Calculations on Fe₇CoN₂ (Fm-3m, cubic) with DFT (r2SCAN) yield a B/G of 7.95, a sound velocity v_T (shear mode) of 1.85 km s⁻¹, a Debye sound velocity v_D of 2.11 km s⁻¹ and a Debye temperature T_D of 284 K.

With HSE06 + SOC, we obtain for mobile electrons in MgS (P6₃mc, hexagonal) a thermopower S with 1e+18 carriers/cm³ at room temperature of -325 μV/K, a thermopower S with 1e+19 carriers/cm³ at room temperature of -145 μV/K and a thermopower S with 1e+20 carriers/cm³ at room temperature of -39 μV/K.